{"compound": "homogeneous gas reaction of RuCl2(CO)2 with N2O yielding RuOCl2(CO)2 and N2 by transfer of an oxygen atom", "method": "ωB97X-D3(BJ)", "remark": "spin-contaminated; a ground state's spin is unsure", "interatomic distance R(Ru-O) of the newly created bond in the first product [angstrom]": 1.72, "Ru–O Mayer bond order in the first product (new bond)": 1.76, "Hirshfeld charge q(Ru) in the first product [e]": 0.48}
{"compound": "gas-phase protolysis Ru(CH3)Cp(CO)2 + CH3OH → Ru(CH3O)(CH3)(CO)2 + CpH", "method": "ωB97X-D3(BJ)", "interatomic distance R(Ru-O) of the newly created bond in the first product [angstrom]": 1.88, "Ru–O Mayer bond order in the first product (new bond)": 0.66, "Hirshfeld charge q(Ru) in the first product [e]": 0.44, "d(H–C) of the new bond in the second product [angstrom]": 1.11, "MBO of the newly formed H–C bond in product 2": 0.92}